Computed values

We ran r2SCAN on a Zn atom (bonded to 3 O and 1 H; to 4 O without the defect; 1.74 Å from the defect) at an O vacancy holding one H (charge +1; as H on metal; the missing O was bonded to 1 Ga and 2 Zn; nearest metals Zn at 1.9 Å, Ga at 1.9 Å, Zn at 2.3 Å, Zn at 3.5 Å and In at 3.6 Å) in amorphous In-Ga-Zn oxide (In:Ga:Zn = 1:1:4) (remark: such values missed their lab check; a learned potential made the glass) and found that its quadrupole coupling C_Q of ⁶⁷Zn is 12.6 MHz and its field-gradient asymmetry η is 0.15.